DFT results

HSE06 gives the oxygen–hydrogen complex (O_P–H_i) in InP (charge +1, spin 1/2, about C3v symmetry, nucleus: In with 4 P at 2.55 to 2.56 Å, 6.19 Å from the atom with the most spin, mean of 3 alike) (remark: this charge is never the stable one; the isotropic part lacks core polarization) a ¹¹⁵In isotropic hyperfine constant of 93.0 MHz and an anisotropic ¹¹⁵In hyperfine interaction constant b (A∥ = a + 2b) of 6.50 MHz.